First-principles data

| Crystal | System | Method | Remark | C_Q (e²qQ/h) of ¹⁷O [MHz] | ηQ |
|---|---|---|---|---|---|
| am-InGaZnO4 | O atom (neighbours In at 2.09 Å (which has 5 O), In at 2.10 Å (5 O), In at 2.14 Å (5 O); 2.63 Å from the defect) at an O vacancy (charge +2; the missing O was bonded to 2 In and 2 Zn; nearest metals Zn at 2.2 Å, In at 2.4 Å, In at 2.4 Å, Ga at 3.0 Å and Zn at 3.5 Å) | LAK on r²SCAN geometries | such values missed their lab check; a learned potential made the glass; includes a lasting rearrangement of the glass | 3.80 | 0.28 |